| Formula | Symmetry | System | Functional | Remark | Defect formation energy [eV] |
|---|---|---|---|---|---|
| WMo5N6 | R32, rhombohedral | V_Mo^{0} defect (site 3 of 3), 48-atom host supercell, chemical potentials taken from the elemental phases | GGA-PBEsol | - | -0.73 |
| Zr3Ta5C8 | Cm, monoclinic | V_C^{0} defect (site 6 of 8), 48-atom host supercell, chemical potentials taken from the elemental phases | GGA-PBEsol | - | 0.62 |
| Hf3Zr2SSe9 | P3m1, trigonal | Zr_Hf^{0} defect (site 1 of 3), 45-atom host supercell, chemical potentials taken from the elemental phases | rev-vdW-DF2 | doubtful: it includes the strain energy of another functional's geometry | 0.08 |
| NiTi2O5 | Cmcm, orthorhombic | V_O^{0} defect (next to 1 Ni and 2 Ti), 48-atom host supercell, chemical potentials taken from the elemental phases | r²SCAN | - | 5.15 |
| BaTeI | C2/m, monoclinic | V_Ba^{0} defect, 30-atom host supercell, chemical potentials taken from the elemental phases | SCAN+rVV10 | doubtful: it includes the strain energy of another functional's geometry | 5.75 |
| D03 Mg3Y | Fm-3m | neutral Y vacancy, 32-atom cell, Y-rich | LDA | doubtful: it includes the strain energy of another functional's geometry | 0.80 |
| Zn4SeTe3 | Pmm2, orthorhombic | V_Te^{0} defect (site 1 of 2), 32-atom host supercell, chemical potentials taken from the elemental phases | GGA-PBEsol | - | 3.04 |
| InAl4P2As3 | I-4m2, tetragonal | Al_As^{0} defect (next to 4 Al), 30-atom host supercell, chemical potentials taken from the elemental phases | r²SCAN | - | 4.30 |
| In5GaP4Sb2 | C222, orthorhombic | Sb_In^{0} defect (site 1 of 3), 24-atom host supercell, chemical potentials taken from the elemental phases | GGA-PBEsol | doubtful: it relaxed to a cell whose proportions differ from the given one's by over 8% | 1.57 |
| Ti2Ru3IrAl2 | P4/mmm, tetragonal | V_Ti^{0} defect, 32-atom host supercell, chemical potentials taken from the elemental phases | PET-OMat-S (machine-learned potential) | - | 4.67 |
| Ga8N7P | Cm, monoclinic | V_N^{0} defect (site 1 of 5), 32-atom host supercell, chemical potentials taken from the elemental phases | r2SCAN+rVV10 | - | 3.22 |
| YRuIrSi2 | I-4m2, tetragonal | V_Ru^{0} defect, 25-atom host supercell, chemical potentials taken from the elemental phases | SG4 | doubtful: it includes the strain energy of another functional's geometry | 2.34 |
| LiYS2 | I41/amd | neutral Li interstitial, 32-atom cell, from the pure elements | r2SCAN+rVV10 | - | 0.29 |
| Y2Rh3PdIn2 | P3m1, trigonal | In_Y^{0} defect (next to 6 In, 3 Pd and 5 Rh), 32-atom host supercell, chemical potentials taken from the elemental phases | PET-OMat-S (machine-learned potential) | - | 1.50 |
| Hf3Nb3TiC7 | Cm | neutral Nb vacancy (site 2 of 3), 42-atom cell, from the pure elements | GGA-PBEsol | - | 6.62 |
| In2Al6As3Sb5 | R3m, rhombohedral | As_Sb^{0} defect (site 3 of 5), 48-atom host supercell, chemical potentials taken from the elemental phases | SevenNet-0+D3(BJ) (machine-learned potential) | - | -0.57 |
| Y3NiGa3Si2 | P31m, trigonal | Si_Ga^{0} defect, 27-atom host supercell, chemical potentials taken from the elemental phases | SOGGA11 | doubtful: it includes the strain energy of another functional's geometry | 0.37 |
| InAl5As3Sb3 | P3m1 | neutral Al-on-Sb antisite (site 3 of 3), 36-atom cell, from the pure elements | vdW-DF-cx | doubtful: it includes the strain energy of another functional's geometry | 2.32 |
| FrTl2F7 | Cmmm, orthorhombic | V_F^{0} defect (5-fold site), 30-atom host supercell, chemical potentials taken from the elemental phases | HSE06 | doubtful: it includes the strain energy of another functional's geometry | 2.91 |
| CuInAl4O8 | F-43m, cubic | F_i^{0} defect, 28-atom host supercell, chemical potentials taken from the elemental phases | LDA | doubtful: it includes the strain energy of another functional's geometry | -0.68 |
| HgZn3S3Se | R3m, rhombohedral | Se_S^{0} defect (site 5 of 6), 48-atom host supercell, chemical potentials taken from the elemental phases | r²SCAN | - | 0.25 |
| Bi3SbSTe5 | Cm | neutral Bi-on-Te antisite (site 2 of 5), 30-atom cell, from the pure elements | SevenNet-l3i5+D3(BJ) (machine-learned potential) | - | 0.83 |
| Sc2CS | R-3m, rhombohedral | V_C^{0} defect, 28-atom host supercell, chemical potentials taken from the elemental phases | HSE06 | doubtful: it includes the strain energy of another functional's geometry | 1.38 |
| Ga4Al3P4As3 | Imm2, orthorhombic | V_P^{0} defect (site 1 of 4), 28-atom host supercell, chemical potentials taken from the elemental phases | r2SCAN+rVV10 | doubtful: it includes the strain energy of another functional's geometry | 4.56 |